DFT results

At the r2SCAN+rVV10 level, tetragonal Au₃Ba₂CuSb₄ (P4̄m2) shows a L* (CIELAB colour) of 74, an a* coordinate in CIELAB color space of -2, a CIELAB b* of -2 and a chroma C* of 3.

According to DFT-r2SCAN, monoclinic Al₈IrRh₂ (Cm) has a L* (CIELAB colour) of 74, an a* coordinate in CIELAB color space of -1, a CIELAB b* of 1 and a chroma C* of 1.

According to DFT-r2SCAN, cubic IrLuO₆Ra₂ (Fm3̄m) has a L* (CIELAB colour) of 54, an a* coordinate in CIELAB color space of -12, a CIELAB b* of 3 and a chroma C* of 12.

At the DFT-r2SCAN level, La3Si2 (Immm) shows a L* (CIELAB colour) of 75, an a* coordinate in CIELAB color space of 2, a CIELAB b* of 3 and a chroma C* of 3.

At the DFT-r2SCAN level, orthorhombic Mo₁₁V (Immm) shows a L* (CIELAB colour) of 81, an a* coordinate in CIELAB color space of 0.00, a CIELAB b* of 1 and a chroma C* of 1.

At the DFT-r2SCAN level, tetragonal CuPdPt₄ (P4/mmm) shows a L* (CIELAB colour) of 88, an a* coordinate in CIELAB color space of 0.00, a CIELAB b* of 5 and a chroma C* of 5.

At the DFT-r2SCAN level, tetragonal Al₂NiRh (P4/mmm) shows a L* (CIELAB colour) of 73, an a* coordinate in CIELAB color space of 0.00, a CIELAB b* of 6 and a chroma C* of 6.

At the DFT-r2SCAN level, tetragonal Be₂CoFeIr₂Si₂ (P4̄m2) shows a L* (CIELAB colour) of 73, an a* coordinate in CIELAB color space of -1, a CIELAB b* of 2 and a chroma C* of 2.